Calculated properties

* tetragonal Sr2NiO4 in #139, FM ordering: PBEsol N(E) within ~0.4 eV of EF 0.999 states/eV per atom, spin polarisation in the vicinity of the Fermi level -17.65 %, max. atomic spin moment ms 0.178 μB